First-principles data

BiGaO3 (Pcca) | HSE | calculated smallest direct band-gap energy Eg,dir 3.18 eV | mass density 7.74 g cm⁻³ | energy above the lowest-energy combination of other phases 15 meV atom⁻¹
Pb3(PO4)2 (C2/c) | HSE | calculated smallest direct band-gap energy Eg,dir 5.10 eV | calculated band-gap energy (incl. SOC) 4.60 eV | mass density 6.65 g cm⁻³ | energy above the lowest-energy combination of other phases 12 meV atom⁻¹; vs experimental value: density = 7.45 g/cm³
CdTi(BO3)2 (R-3) | HSE | calculated smallest direct band-gap energy Eg,dir 4.66 eV | calculated band-gap energy (incl. SOC) 4.51 eV | mass density 4.57 g cm⁻³ | energy above the lowest-energy combination of other phases 19 meV atom⁻¹
ZnAsS3 (C2/m) | HSE | calculated smallest direct band-gap energy Eg,dir 2.73 eV | calculated band-gap energy (incl. SOC) 2.62 eV
CaBi2O4 (C2/m) | HSE | calculated smallest direct band-gap energy Eg,dir 3.18 eV | calculated band-gap energy (incl. SOC) 2.81 eV
half-Heusler LiMgP (F-43m) | HSE | calculated smallest direct band-gap energy Eg,dir 3.32 eV | mass density 1.93 g cm⁻³ | energy above the lowest-energy combination of other phases -87 meV atom⁻¹
Ba2SiSe4 (P21/m) | r²SCAN+rVV10 | calculated smallest direct band-gap energy Eg,dir 2.76 eV
MgGaAlO4 (P4122) | HSE | calculated smallest direct band-gap energy Eg,dir 5.61 eV | mass density 4.56 g cm⁻³ | energy above the lowest-energy combination of other phases -14 meV atom⁻¹
Gd3YO6 (R-3) | HSE | calculated smallest direct band-gap energy Eg,dir 5.52 eV
orthorhombic polyethylene (CH2) | HSE | calculated smallest direct band-gap energy Eg,dir 7.96 eV
LaP3O9 (C2221) | HSE | calculated smallest direct band-gap energy Eg,dir 7.56 eV
TlBiO3 (R-3) | HSE | calculated smallest direct band-gap energy Eg,dir 2.18 eV
NaLiSe (Pnma) | HSE | calculated smallest direct band-gap energy Eg,dir 3.55 eV
CaYBiSe4 (P2/m) | HSE | calculated smallest direct band-gap energy Eg,dir 2.03 eV | mass density 5.38 g cm⁻³ | energy above the lowest-energy combination of other phases 21 meV atom⁻¹
Cu2Ga2TeS3 (C2) | r²SCAN | calculated smallest direct band-gap energy Eg,dir 0.98 eV
Ga4GeSb2Te (I-42m) | HSE | calculated smallest direct band-gap energy Eg,dir 0.91 eV | calculated band-gap energy (incl. SOC) 0.68 eV